DFT results

Q: What does r2SCAN+U give for NiCO₃ (nickel(II) carbonate) (space group Pna2₁, No. 33)?
A: The conduction-band effective mass along c is 12 m_e and the electron effective mass along a is 36 m_e.

Q: What does r2SCAN shifted to the HSE06 gap give for Sr2InNbO6 (space group P21/c)?
A: The zero-frequency electronic refractive index is 2.02, the ε∞ is 4.09, the 589 nm refractive index is 2.07, the long-wavelength birefringence is 0.008, the Δn at 589 nm is 0.009 and the reciprocal dispersive power is 32.

Task: estimate the r2SCAN result for Sr2Ag12In5 (space group R-3m).
Answer: average Bader charge of Sr 1.44 e, average Bader charge of Ag -0.29 e and average Bader charge of In 0.12 e

Q: What does r2SCAN+rVV10 give for Ba₆Pd₂Au (space group C2/m, No. 12)?
A: The elastic modulus c46 is 1.7 GPa.

Q: What does r2SCAN+rVV10 give for Bi₂OS₂ (space group P4/nmm, No. 129)?
A: The average Bader volume of Bi is 20.7 Å³, the average Bader volume of O is 12.0 Å³ and the average Bader volume of S is 27.5 Å³.

Task: estimate the r2SCAN result for YAu₂Al₄Si (space group P4/nmm, No. 129).
Answer: plasma frequency 4.38 eV, Fermi-surface rms average of vF 8.55 ×10⁵ m/s, electrical resistivity times electron MFP 23.5 ×10⁻¹⁶ Ω m², minimum unscreened plasma frequency 3.95 eV, largest principal plasma frequency 4.58 eV and figure of merit ρλ along the optimal transport axis 23.1 ×10⁻¹⁶ Ω m²

Task: estimate the r2SCAN+rVV10 result for C₂₀H₁₀O₄ (space group P-1, No. 2).
Answer: C 2p orbital occupancy per atom 2.7, mean energy of the filled carbon 2p states measured from the valence band edge -5.11 eV, H 1s orbital occupancy per atom 0.7, mean energy of the filled hydrogen 1s states measured from the valence band edge -5.86 eV, O 2p orbital occupancy per atom 4.5 and mean energy of the filled oxygen 2p states measured from the valence band edge -4.30 eV

Q: What does r2SCAN give for Ni₃RhS₆ (space group R3, No. 146)?
A: The formation enthalpy is -0.43 eV per atom.

Task: estimate the r2SCAN result for the 193Ir Mössbauer spectrum of V8Cr2Ir (space group C2/m).
Answer: isomer shift at Ir nuclei with respect to a metallic Ir absorber 2.29 mm/s

Task: estimate the r2SCAN result for NaY₂BiO₆ (space group R3, No. 146).
Answer: m*_DOS (electrons) 0.75 m_e, effective DOS Nc (T = 300 K) 1.6e+19 per cm³, energy separation to the next conduction band 4.10 eV, effective mass of holes 16 m_e, mdh* 27 m_e and effective density of states at the valence band edge at 300 K 3.6e+21 per cm³

Measurements on KMnO4 (Pnma) find a density of 2703 kg/m³ (orthorhombic, 298 K).
Task: estimate the r2SCAN result for KMnO₄ (potassium manganate(VII)) (space group Pnma, No. 62).
Answer: shear modulus 7.0 GPa, E-modulus 18.8 GPa, Poisson ratio (ν) 0.35, D_calc 2.79 g cm⁻³, K 20.6 GPa and universal anisotropy factor AU 4.0

Task: estimate the r2SCAN+U result for CuRhO₃ (space group Cmmm, No. 65).
Answer: interband ε2 averaged over 800–2500 nm 12

Q: What does r2SCAN give for KNaMoO₄ (space group P2₁/m, No. 11)?
A: The energy offset between the first and second valence bands is 0.00 eV.

Q: What does r2SCAN+U give for FeIn₂TiO₆ (space group P1, No. 1)?
A: The elastic modulus c44 is 49.3 GPa, the elastic modulus c55 is 55.2 GPa, the elastic modulus c66 is 71.1 GPa, the elastic modulus c14 is -4.4 GPa, the elastic modulus c15 is -1.9 GPa and the elastic modulus c16 is 3.0 GPa.

Task: estimate the r2SCAN+rVV10 result for PtSe4 (space group P21/c) (remark: metallic, and in good metals electrons carry most of the heat).
Answer: B/G 1.95, longitudinal elastic wave velocity (vl) 2.94 km s⁻¹, sound velocity vT (shear mode) 1.62 km s⁻¹, mean sound velocity vm 1.81 km s⁻¹, Debye temperature 190 K and κ_min 0.43 W/(m·K)

Task: estimate the r2SCAN result for MgCu₈Ga₃ (space group P3m1, No. 156).
Answer: zz component of the Mg electric-field-gradient tensor in its principal axis system -0.36 ×10²¹ V/m², magnesium electric field gradient (EFG) asymmetry parameter 0.00, magnitude of the Mg quadrupole coupling constant 1.71 MHz and Mg NQR frequency ν_NQR (highest line) 0.513 MHz